Computed values

At the r2SCAN+rVV10 level, a surface Rh atom (bonded to 9 Rh, and to C and Co of the adsorbate; 0.2 Å above the adsorbate-free surface's top heavy atom; one of 2 alike) beside reacted dicobalt hexacarbonyl tert-butylacetylene (split into C10H10Co2O4 (on Rh) and 2 × CO (on Rh)) on bare Rh(111) (coverage 1.01 per nm²) (remark: other products may be lower) shows a minimum Rh–Rh bond length of 2.63 angstrom, a longest Rh–Rh bond length of 2.80 angstrom, a bond length between surface Rh and adsorbate C of 2.07 angstrom and a bond length between surface Rh and adsorbate Co of 2.71 angstrom.